Computed values

Sc2S2Se (space group R3m) by rev-vdW-DF2 (remark: doubtful) → average electron effective mass 0.60 mₑ
MgS6SeZn6 (space group R3m, #160), pressure: 0.5 GPa by DFT (PBEsol) → average electron effective mass 0.17 mₑ
C5H9NO6S (space group P-1, #2), under uniaxial strain of +3% in the [001] direction by DFT-LDA → average electron effective mass 6.06 mₑ
HKS (space group Pmm2, #25) by rev-vdW-DF2 → average electron effective mass 0.47 mₑ
rock-salt OSr, biaxially strained by +3% in the (110) plane, cell otherwise fixed by HSE06 hybrid DFT → average electron effective mass 0.52 mₑ [experimental value: unstrained OSr (Fm-3m): electron mass 0.77 m_e (polaron, Hall mobility)]
C3H9IPb (space group P2_1/m, #11) by SG4 (remark: doubtful) → average electron effective mass 0.77 mₑ
C10H14N4NiO10 (space group P-1, #2), pressure: 2 GPa by HSEsol (remark: doubtful) → average electron effective mass 6.02 mₑ
InO3Si (space group P-31m, #162), under uniaxial strain of -2% in the [1-100] direction by mBJ → average electron effective mass 0.46 mₑ
Al4AsGaP4 (space group R3m, #160), under +3.6% shear between [0001] and [11-20] by r2SCAN meta-GGA → average electron effective mass 0.34 mₑ
AlIn2N7Sc4 (space group I4mm, #107) by r2SCAN meta-GGA → average electron effective mass 0.29 mₑ
BiO4Sb (space group I4_1/amd, #141) by DFT-LDA (remark: doubtful) → average electron effective mass 1.26 mₑ
FPS3 (space group Pc, #7), +2.4% biaxial strain parallel to (100) by DFT-LDA → average electron effective mass 1.70 mₑ
BiBr6Cs2In (space group Fm-3m, #225) by DFT (PBEsol) → average electron effective mass 0.08 mₑ
MgO6Ta2 (space group P4_2/mnm, #136) by r2SCAN meta-GGA → average electron effective mass 1.55 mₑ
AgCNSe (space group Pnnm, #58), -2.4% biaxial strain parallel to (010) by r2SCAN meta-GGA → average electron effective mass 0.63 mₑ
Al4As4SZn (space group R3m, #160) by TASK → average electron effective mass 0.34 mₑ